We ran r²SCAN on the (11-20) surface of MgCdS2 (R-3m) (7.6 Å film) and found that its surface energy is 0.80 J/m2.
We ran r²SCAN+D3(BJ)-ATM on a (110) slab of ordered Mg0.2Zn0.8O (I4/mmm, tetragonal) (6.4 Å thick film) (remark: doubtful: it includes the strain energy of another functional's geometry) and found that its surface energy is 1.06 J/m2.